Task: estimate the LAK on r²SCAN geometries result for a Ga atom (bonded to 4 O; 3.54 Å from the defect) at an O vacancy holding one H (charge +1; as H on metal; the missing O was bonded to 1 In, 1 Ga and 2 Zn; nearest metals Ga at 1.9 Å, Zn at 2.1 Å, Zn at 2.5 Å, In at 2.6 Å and Ga at 3.5 Å) in amorphous InGaZnO4 (cooled at 3 K/ps) (remark: such values missed their lab check; a learned potential made the glass).
Answer: quadrupole coupling C_Q of ⁷¹Ga 11.1 MHz